According to r²SCAN, CsLuS2O8 [P-3m1] (remark: doubtful: two programs disagree under PBEsol) has a lowest optical phonon at the zone centre (negative if imaginary) of -64.99 cm⁻¹. According to r²SCAN, ScAlO3 [P21/m] has a transverse speed of sound in a polycrystal of 4.808 km/s and an elastic Debye temperature of 699.9 K. Experimentally, ScAlO3 (perovskite, Pnma) has a transverse speed of sound of 5.72 km/s (isotropic aggregate value). According to PET-OMat-S (machine-learned potential), FeHfF6 [R-3m] (remark: without LO-TO splitting) has a top optical phonon of 635 cm-1. According to r²SCAN+rVV10, CrAu2Pd [P4/mmm] has an energy of formation of -0.15 eV/atom. According to optPBE-vdW, V3Ru [Immm] has a density of states within about 0.2 eV of the Fermi level of 0.688 states/eV per atom and a mean Fermi velocity of 4.306 10⁵ m/s. According to r²SCAN, MgAl2Se3S [Cm] has a mean electronic relative permittivity of 4.750 and a long-wavelength refractive index (mean over directions) of 2.179. According to SevenNet-0 (machine-learned potential), Hg5S4Te [I-4m2] has a bulk modulus of 44 GPa. According to r²SCAN, Mn3Pt2 [P4/mmm] (remark: not the ground state; doubtful; without LO-TO splitting) has a top optical phonon of 261 cm-1.